crystal & symmetry & system & theory & remark & lowest optical phonon at the zone centre (negative if imaginary) [cm⁻¹] \\
\hline
ordered Ge$_{0.25}$Si$_{0.75}$ & No. 31 & +1.5% isotropic strain within the (010) plane & Tersoff (force field) & - & 133.9 \\
Fe$_{3}$Co$_{2}$Pd$_{2}$ & No. 160 & - & EAM (force field) & - & 44.34 \\
silver aluminate & No. 33 & +1.2% isotropic strain within the (010) plane & DFT (PBEsol) & - & 46.03 \\
PtNiSi & I-4m2 & - & MACE-MPA-0 (machine-learned potential) & - & 179.8 \\
ordered Sn$_{0.25}$Ge$_{0.75}$ & No. 115 & -1% isotropic strain within the (100) plane & DFT (PBE) & - & 57.82 \\
InBP$_{2}$ & No. 115 & - & RPBE+D3 & - & 114.3 \\
SnSiO4 & Cmmm & at 2 GPa & rigid-ion Morse (force field) & - & -209.0 \\
Ti$_{3}$Sn & No. 225 & - & DFT (PBE) & - & 152.6 \\
bismuth oxyselenide & No. 139 & +1.5% uniaxial deformation along [001] & DFT (PBEsol) & - & 56.59 \\
Zr$_{3}$N & No. 167 & -0.75% isotropic strain within the (0001) plane & PET-OMAD-S (machine-learned potential) & - & 110.1 \\
cubic antiperovskite Ba$_{3}$NAs & - & +1% axial strain along [111] at fixed cross-section & DFT (PBEsol) & doubtful: two programs disagree under PBEsol & -221.5 \\
InAl3 & P-6m2 & on the lattice of CdAl3 & WC & - & 46.22 \\
ordered CdS$_{0.5}$Se$_{0.5}$ & No. 115 & (001) biaxial strain, ε$_{∥}$ = +3%, ε$_{⊥}$ = 0 & vdW-DF-cx & - & 48.85 \\
SrMgO$_{2}$ & No. 123 & - & AM05 & - & -235.3 \\
ordered Sn$_{0.5}$Ge$_{0.25}$Si$_{0.25}$ & No. 115 & -1.5% isotropic strain within the (001) plane & PBE+D3 & - & 54.67 \\
YAg$_{2}$ & No. 191 & cell parameters taken from YGa$_{2}$ & DFT (PBEsol) & doubtful & -94.27 \\